Simulation summary

Calculations on cubic MgZnC (P4̄3m) with vdW-DF3-opt1 yield a conduction-band effective mass of 0.25 m0.